Computed values

[PBEsol on r2SCAN geometries] NbAl3 (space group I4/mmm), Ge on Nb's site (remark: not checked against measurements): solution energy (against bulk Ge and bulk Nb) = 3.72 eV
[DFT-r2SCAN] TaN (space group P-62m), Ge on Ta's site, the lowest of the inequivalent sites (remark: not checked against measurements; may not be converged with the cell's size): solution energy (against bulk Ge and bulk Ta) = 3.90 eV
[DFT-r2SCAN] TiTaN₂ (space group I4₁/amd, tetragonal), one O atom captured by the Ta monovacancy, O next to 1 Ti and 2 Ta and 3 N, one Ti atom moved from its own site to a site of Ta, including the vacancy's formation, O taken from H2O with release of H2, removed Ta referred to the pure element (remark: not checked against measurements; the real crystal is probably full of vacancies, unlike this ideal one): solution energy (without zero-point energy) = 1.63 eV, solution energy (with zero-point energy) = 1.44 eV
[DFT-r2SCAN] HfC (space group Fm-3m), Mg on Hf's site, rich limits set by the pure elements or spontaneous vacancies, ignoring other compounds (remark: not checked against measurements): solution energy (Hf-rich, Mg from bulk Mg) = 3.82 eV, solution energy (C-rich, Mg from bulk Mg) = 2.38 eV
[RPBE on r2SCAN geometries] IrSi (space group Pnma, orthorhombic), iridium-site lithium, rich limits set by the pure elements or spontaneous vacancies, ignoring other compounds (remark: not checked against measurements): solution energy (Ir-rich, Li from bulk Li) = 0.42 eV, solution energy (Si-rich, Li from bulk Li) = -0.90 eV
[rev-vdW-DF2 on r2SCAN+rVV10 geometries] GeS₂ (amorphous), one NH3 molecule, at one cell's lowest site, centred 2.81 Å from the nearest atom of the undisturbed glass, closest contact N to Ge 2.00 Å (remark: not checked against measurements; a learned potential made the glass; bonds of the glass change): solution energy (from the free gas, negative if bound) = -1.07 eV
[RPBE on r2SCAN geometries] RhAl (space group Pm-3m, cubic), aluminum-site gold, rich limits set by the pure elements or spontaneous vacancies, ignoring other compounds (remark: not checked against measurements): solution energy (Rh-rich, Au from bulk Au) = 0.37 eV, solution energy (Al-rich, Au from bulk Au) = 1.96 eV
[optB86b-vdW on r2SCAN geometries] IrO₂ (space group P4₂/mnm, tetragonal), oxygen-site indium, rich limits set by the pure elements or spontaneous vacancies, ignoring other compounds (remark: not checked against measurements): solution energy (Ir-rich, In from bulk In) = 4.77 eV, solution energy (O-rich, In from bulk In) = 6.19 eV
[optB86b-vdW on r2SCAN geometries] OsAl (space group Pm-3m, cubic), osmium-site silicon (remark: not checked against measurements): solution energy (against bulk Si and bulk Os) = 0.72 eV
[PBEsol on r2SCAN geometries] extra Y atom in organosilicate low-k glass (SiCOH) with one methyl group bonded to each Si, charge +1, Fermi level at mid-gap, mean over cells' lowest sites (remark: not checked against measurements; the glass is a bond-switching model): solution energy (against bulk Y) = -0.61 eV, solution energy (against a free Y atom) = -5.22 eV
[DFT-r2SCAN] TiAl₃ (space group I4/mmm, tetragonal), titanium-site rhenium, rich limits set by the pure elements or spontaneous vacancies, ignoring other compounds (remark: not checked against measurements): solution energy (Ti-rich, Re from bulk Re) = 0.46 eV, solution energy (Al-rich, Re from bulk Re) = -1.28 eV
[optB86b-vdW on r2SCAN geometries] Mo₂N (space group I4₁/amd, tetragonal), interstitial antimony atom (remark: not checked against measurements; the host's order may not be its lowest; the perfect host can distort, which makes this less sure): solution energy (against bulk Sb) = 7.07 eV
[r2SCAN+rVV10 on r2SCAN geometries] Ti_i in amorphous Al₃O₃N, charge +4, Fermi level at mid-gap, mean over cells' lowest sites (remark: not checked against measurements; a learned potential made the glass): solution energy (against bulk Ti) = -0.02 eV, solution energy (against a free Ti atom) = -4.90 eV
[optB86b-vdW on r2SCAN geometries] Rh (space group Fm-3m, cubic), substitutional yttrium (remark: not checked against measurements): solution energy (against bulk Y) = -1.00 eV
[PBEsol on r2SCAN geometries] Mo₃Si (space group Pm-3n, cubic), silicon-site tungsten, rich limits set by the pure elements or spontaneous vacancies, ignoring other compounds (remark: not checked against measurements): solution energy (Mo-rich, W from bulk W) = 1.00 eV, solution energy (Si-rich, W from bulk W) = 2.48 eV
[PBEsol on rescaled RPBE geometries] Co (space group Fm-3m, cubic), S bound to a monovacancy, ferromagnetic, S next to 12 Co, including the vacancy's formation, S taken from S2 gas (remark: not checked against measurements): solution energy (without zero-point energy) = -0.60 eV